Simulation summary

| formula | symmetry | case | method | remark | result |
|---|---|---|---|---|---|
| zinc-blende GaP | - | Zn–vacancy defect pair (Zn_Ga–V_P), charge +1, spin 1/2, about C3v symmetry, nucleus: Ga with 4 P at 2.36 to 2.39 Å, 3.68 Å from the atom with the most spin, mean of 6 alike | hybrid DFT (HSE06) | this charge is never the stable one; the isotropic part lacks core polarization | A_iso(⁶⁹Ga) 31.2 MHz; ⁶⁹Ga anisotropic hyperfine parameter b (A∥ = a + 2b) 1.74 MHz |
| C | Fd-3m | Sn on C's site next to a vacancy of C, in its lowest form at each charge | hybrid DFT (HSE06) | - | V_rel (q = 0) 10.3 Å^3; dE_f/dε for biaxial strain in the (001) plane, tension positive, q = 0 -531 meV/%; strain sensitivity of the defect formation energy under [110] uniaxial tensile stress, signed minimum over orientations (q = 0) -404 meV/%; rate of change of the formation energy with uniaxial-stress tensile strain along [110], q = 0, highest value over orientations -121 meV/% |
| Ru(0001) surface with a 1/4 ML p(2×2) oxygen adlayer in hcp hollow sites | - | C atom (bonded to H and 2 C; one of 9 alike) of intact adsorbed Mo(C6H6)2, adsorbed at an areal density of 0.99/nm² | r2SCAN on r2SCAN+rVV10 geometries | partly dissociated, with a bond stretched by over 18%; at best metastable, as a reacted form is lower; a bond of the surface opens | ground-state QTAIM charge of C 0.01 e; net Bader charge of the core-ionized carbon atom, core-hole charge included -1.27 e; adsorbate's uptake of Bader electrons in response to core ionisation (overstates the charge transfer) 0.87; spread of the C 1s initial-state shifts across like atoms (highest minus lowest) 0.37 eV |
| clean monoclinic HfO2(001) slab | - | surface Hf atom (bonded to 5 O and H; 0.9 Å below the adsorbate-free surface's top heavy atom) beside intact adsorbed GeH4, adsorbed at an areal density of 0.95/nm² | HSE06 ΔSCF on r2SCAN+rVV10 geometries | its lab check passed, but had no case like this; the surface is metastable, as it has a lower form; its calibration, in a metal, may not carry over; at best metastable, as a reacted form is lower; less sure for a transition metal in a compound | Hf 4f7/2 BE (vs. E_vac of the adsorbate-free surface, one-point calibration to experiment) 22.12 eV |